## TaLaSrO5 [C2/m]
r2SCAN+rVV10 results
heat of formation: -3.51 eV atom⁻¹

## Ag2LaTlTe4 [P4mm], spin polarisation off
r2SCAN+rVV10 results
B0: 40 GPa

## Zr3GeB4 [P-6m2]
DFT-PBE results
atomic volume: 12.6 A^3/atom

## Ag5LiI6 [P3m1]
r2SCAN+rVV10 results
net magnetization: 0.00 Bohr magnetons per atom

## CaIr2P2 [I4/mmm], no spin
DFT-r2SCAN results
heat of formation: -0.85 eV atom⁻¹

## Cr5Si3B [P63/mcm]
DFT-PBE results
calculated energy band gap: 0.00 eV

## MnNaAs [Pnma]
r2SCAN+rVV10 results
heat of formation: -0.60 eV atom⁻¹

## SnGa2Br8 [C2/m]
optB86b-vdW results
ρ_calc: 4.01 g/cm³
formation energy with respect to competing phases: 3 meV atom⁻¹

## ScCoB2 [Pnma]
DFT-r2SCAN results
atomic volume: 10.0 A^3/atom

## VCr3O6 [R3], gap: own, wavelength: 589, thickness: 500
r2SCAN+U results
optical anisotropy Δn (589 nm): 0.069

## Ti5Se3S3Cl8 [P3]
r2SCAN+rVV10 results
ρ_calc: 2.90 g/cm³
formation energy with respect to competing phases: 27 meV atom⁻¹
cohesive energy (E_coh): 4.40 eV atom⁻¹

## Tm4Ba3O9 [R3], gap: HSE06, wavelength: 589, thickness: 500
PBE with independent particles and HSE06's gap, at 589 nm results
remark: 4f levels left out
index of refraction at λ = 589 nm (if hν is below the direct bandgap): 2.01
birefringence at 589 nm (if below the direct band gap): 0.029